Computed values

According to GGA-PBEsol, polar orthorhombic ZrO2 (space group 29) with cation-site Sc at 6.25% and compensating O vacancies on 1.56% of the O sublattice ((001) growth plane, -2% biaxial strain, disorder represented by a single quasi-random Zr30Sc2O63 supercell) (remark: not checked against measurements) has a unit-cell dimension a of 5.141 Å, a lattice constant b of 4.949 Å and a lattice parameter c of 5.151 Å.
According to transition-state theory on rev-vdW-DF2//r2SCAN+rVV10, TiCl4 adsorbed on a full inhibitor layer of acetylacetone (enol) (bound by Hacac + NH2* → C5H7O2* + NH3; 3.4 per nm²) on amorphous Si3N4 film surface with NH2 and NH site densities of 4.3 and 4.3 nm⁻², respectively (A = 1.16 nm² per cell) (remark: not checked against measurements; one patch of a glass that a learned potential made; the slab has a lower form; with estimated vibrations) has an Arrhenius E_des for intact molecular desorption at 250 °C of 0.80 eV, a log10 of the rate constant for non-dissociative desorption in s⁻¹ at 150 °C of 7.5, a log10 of the rate constant for non-dissociative desorption in s⁻¹ at 250 °C of 9.3 and a log10 of the rate constant for non-dissociative desorption in s⁻¹ at 350 °C of 10.6.